Simulation summary

Q: What does r2SCAN give for a Cl dopant on a C site next to an O interstitial defect (Cl_C–Oᵢ) in 4H-SiC (space group #186) (polytype 4H, defect charge +3, C position with 4-fold Si coordination at 1.88-1.90 Å)?
A: The C QTAIM charge (single atom, 3.5 Å from the defect centre, lower-valued of 2 site types there) is -2.75 e, the C QTAIM charge (single atom, 3.5 Å from the defect centre, higher-valued of 2 site types there) is -2.69 e, the Bader partial charge q on one silicon atom lying 3.8 Å from the defect center is 2.75 e and the Bader partial charge q on one carbon atom lying 4.1 Å from the defect center is -2.74 e.

Q: What does ωB97M-V/SMD//B3LYP-D4 give for Si–Ge bond scission in aqueous SiH(GeH₃)(OH)-GeH₃, a molecular model of SiGe, by H2O with the aid of NH₃ (3 added explicit waters, c(etchant) = 1 mol/L, along the associative path) (remark: this method missed its lab check)?
A: The electronic energy ΔE of the product complex referenced to the free reactants is -116.3 kJ/mol.

Task: estimate the r2SCAN+rVV10 result for perovskite SrZrO₃:Sn (4 Sn_Zr per 8 f.u.) (one SQS supercell, lattice and ions fully relaxed) (remark: not checked against measurements).
Answer: energy of formation from the perovskites, 0.5 SrZrO₃ + 0.5 SrSnO₃ -39.2 meV per formula unit

Task: estimate the rev-vdW-DF2 result for the band of the rock of CH3 bonded to Al (mixed with the motion of the slab's own bonds; 3 modes per cell) at the reacting site after the step O-SiMe3* + AlMe3 → O-AlMe2* + SiMe4 (earlier: SiMe3(NMe2) binds at O-H and loses NMe2 as HNMe2) on α-cristobalite SiO₂(101) surface with 4.9 single silanol groups per nm² (lateral cell size 1.6 nm²) (remark: such values missed their lab check in r2SCAN+rVV10; the product may have lower forms; less sure, as it couples to atoms that were held).
Answer: ω_harm (intensity-weighted mean) 604 cm-1

Q: What does harmonic transition-state theory on optB88-vdW//rev-vdW-DF2 give for the reaction CH3CH2I* → C2H5* + I* on Ir(111) precovered with 1.9 (MeCp) per nm² (1.61 nm² cell) (remark: the same calculation in rev-vdW-DF2 missed its lab check on clean surfaces' barriers; further bonds break past the saddle)?
A: The base-10 logarithm of the forward reaction rate constant in s⁻¹ at 200 °C is 9.0, the base-10 logarithm of the forward reaction rate constant in s⁻¹ at 300 °C is 9.7, the base-10 logarithm of the forward reaction rate constant in s⁻¹ at 400 °C is 10.1 and the common logarithm of the rate constant of the back reaction in s⁻¹ per site, at 300 °C and unit coverages is -0.7.

Task: estimate the RPBE result for silicon diffusion in the Rh lattice (remark: the same calculation in r2SCAN missed its lab check).
Answer: energy difference between substitutional Si and the most stable state of Si there 0.00 eV and substitutional silicon–rhodium vacancy pair energy relative to the most stable silicon state there 1.59 eV

Task: estimate the transition-state theory on HSE06-D3(BJ)//r2SCAN+rVV10 result for the reaction N2H4(g) → N2H3* + H* (dissociative adsorption; N2H3 goes to the In atom and H to the N atom) at two bonded surface atoms (bare In and bare N) on bare InN(101̄0) surface (1.61 nm² slab cell) (remark: r2SCAN+rVV10 missed its lab check on barriers).
Answer: log k (base 10, s⁻¹) referenced to the adsorbed state, T = 400 °C 9.2, log k (base 10, s⁻¹) referenced to the adsorbed state, T = 550 °C 9.9 and log k (base 10, s⁻¹) referenced to the adsorbed state, T = 700 °C 10.5

Task: estimate the rev-vdW-DF2 result for the elementary step CHNH* → HCN* + H* on the Al/Cu-terminated θ-CuAl₂(101) surface (remark: not checked against measurements).
Answer: ΔE of reaction with adsorbates at infinite separation 0.07 eV